Formula & Space group & Case & Method & Smallest ħω of the three localized N modes in a rigid host lattice [meV] & Second-lowest of the three local vibrational mode energies of N (host atoms fixed) [meV] & Energy of the highest of the three local vibrational modes of N in a frozen host lattice [meV] \\
\hline
V2AlC & P63/mmc, no. 194 & N bound to the Al vacancy, N next to 2 Al and 2 V & r2SCAN meta-GGA & 52 & 54 & 74 \\